First-principles data

AgMg2AlSe4 in I-42m by r2SCAN+rVV10 → calculated energy gap 2.38 eV